{"compound": "gas-phase reaction GeHI3 → GeI3 + H", "method": "CCSD(T)//PBE0-D3(BJ)", "BDE_298 [kJ/mol]": 299.7}